Simulation summary

Calculations on Ba1 N4 Sr1 Th2 in P-6m2 (gap: HSE06, wavelength: 589, thickness: 500) with r²SCAN+rVV10 with independent particles and HSE06's gap yield a spread of the onset of absorption between polarisations of 0.22 eV, an absorption coefficient at 589 nm of 4.58 per μm, a limiting solar efficiency of a film 500 nm thick of 23.2 % and an electronic permittivity by independent particles of 6.92.
Calculations on UO2Br2 in Cmmm with r²SCAN+D4 with independent particles and HSE06's gap yield a spread of the onset of absorption between polarisations of 0.58 eV.